Al(CH3)3 adsorbed on (110)-oriented, Al/Ir-terminated IrAl after prior adsorption of 7.8 CH3 per nm², surface cell area 1.02 nm² | RPBE//rev-vdW-DF2 (remark: the same calculation in rev-vdW-DF2 missed its lab check on clean surfaces; an adsorbed state may be short-lived; a bond is so stretched that an adsorbate may be little more than its pieces; it binds differently on the clean surface) | change in adsorption energy from the clean surface (positive if weaker) 0.96 eV
CH3O(ads) on Ir(111) (1.9 CH3C5H4/nm² preadsorbed), surface cell area 1.61 nm² | RPBE//rev-vdW-DF2 (remark: the same calculation in rev-vdW-DF2 missed its lab check on clean surfaces; the clean surface's cell may differ in width) | change in adsorption energy from the clean surface (positive if weaker) 0.19 eV
RuCl4 adsorbed on Ru(0001) precovered with 4.9 C2H5 per nm², 1.02 nm² cell | optB88-vdW//rev-vdW-DF2 (remark: the same calculation in rev-vdW-DF2 missed its lab check on clean surfaces; the layer rearranges into a higher form than its reference, and a lower one may exist; it may split as it lands; the layer has a lower arrangement that the search missed; the search may have missed a lower arrangement of the layer) | change in adsorption energy from the clean surface (positive if weaker) 1.78 eV
Ti(N(CH3)2)3Cp adsorbed on Si-terminated C54-TiSi2(111) precovered with 3.3 N(CH3)2 per nm², surface cell area 1.82 nm² | optB88-vdW//rev-vdW-DF2 (remark: the same calculation in rev-vdW-DF2 missed its lab check on clean surfaces; it binds differently on the clean surface) | change in adsorption energy from the clean surface (positive if weaker) 0.42 eV
Rh(EtCp)(cod) adsorbed on Rh(211) precovered with 7.3 CO per nm², 1.78 nm² cell, cod: 1,5-cyclooctadiene | RPBE//rev-vdW-DF2 (remark: the same calculation in rev-vdW-DF2 missed its lab check on clean surfaces; an adsorbate's ring lies on the surface, and has nearly left its metal; an adsorbed state may be short-lived) | change in adsorption energy from the clean surface (positive if weaker) 2.13 eV
MoI4 on the Si-terminated (110) surface of Mo3Si precovered with 14.8 H/nm², surface cell area 1.35 nm² | optB88-vdW//rev-vdW-DF2 (remark: the same calculation in rev-vdW-DF2 missed its lab check on clean surfaces; the layer rearranges into a higher form than its reference, and a lower one may exist; an adsorbed state may be short-lived; it may split as it lands) | change in adsorption energy from the clean surface (positive if weaker) 0.88 eV
atomic O adsorbed on Mo(321) precovered with 1.8 acac per nm², 1.67 nm² cell, acac: acetylacetonate | r2SCAN+rVV10//rev-vdW-DF2 (remark: the same calculation in rev-vdW-DF2 missed its lab check on clean surfaces; the layer has a lower arrangement that the search missed; the clean surface's cell may differ in width) | change in adsorption energy from the clean surface (positive if weaker) -0.08 eV
Cu(Me-amd) adsorbed on Al-terminated θ-CuAl2(001) precovered with 2.7 CH3CH(CH2)CH3 per nm², 1.46 nm² cell, Me-amd: N,N'-dimethylacetamidinate | optB88-vdW//rev-vdW-DF2 (remark: the same calculation in rev-vdW-DF2 missed its lab check on clean surfaces; the surface itself rearranges; an adsorbed state may be short-lived; the search may have missed a lower arrangement of the layer) | change in adsorption energy from the clean surface (positive if weaker) -0.12 eV